Calculated properties

clean (100) face of silicon with p(2×2)-ordered buckled dimers, band of the antisymmetric C-H stretch of CH3 bonded to N (the lower in wavenumber of 2 such; 2 modes per cell) at the reacting site after the step SiMe3(NMe2) → SiMe3* + NMe2*, in-plane cell area of 1.2 nm² by r2SCAN+rVV10 (remark: the product may have lower forms) → harmonic wavenumber of the band's lowest mode 2997 cm-1, harmonic wavenumber of the band's highest mode 3006 cm-1
amorphous SiO2 slab bearing 4.1 OH per square nanometer of surface, band of the symmetric C-H stretch of CH3 bonded to N (2 modes per cell) at the reacting site after the step O-H* + SiMe3(NMe2) → O-SiMe2(NMe2)* + CH4, in-plane cell area of 1.5 nm² by r2SCAN+rVV10 (remark: such values missed their lab check in r2SCAN+rVV10; one small patch, and a learned potential made the glass; noisy force constants; the product may have lower forms) → harmonic wavenumber of the band's lowest mode 2967 cm-1, harmonic wavenumber of the band's highest mode 2989 cm-1